Calculated properties

a-SiO2 with an OH site density of 4.1 sites/nm², HfI4 adsorbed on a full inhibitor layer of (dimethylamino)trimethylsilane (bound by SiMe3(NMe2) + H* → SiC3H9* + C2H7N; 2.8 per nm²), 1.45 nm² supercell, gas pressure 10 Pa by transition-state theory on optB88-vdW//r2SCAN+rVV10 (remark: not checked against measurements; one patch of a glass that a learned potential made; the slab has a lower form; with estimated vibrations) → log10 of the fractional coverage of physisorbed or chemisorbed intact molecules in equilibrium with the gas at 250 °C, not counting reactions -8.9
clean molybdenum (110) surface, tricarbonyl(trimethylenemethane)ruthenium adsorbed on a full inhibitor layer of bis(dimethylamino)dimethylsilane (bound by SiMe2(NMe2)2 → SiC6H17N2* + ½ H2; 2.0 per nm²), 1.54 nm² supercell, gas pressure 10 Pa by transition-state theory on optB88-vdW//r2SCAN+rVV10 (remark: not checked against measurements; it binds more strongly between the inhibitors; with estimated vibrations) → log10 of the fractional coverage of physisorbed or chemisorbed intact molecules in equilibrium with the gas at 250 °C, not counting reactions -8.7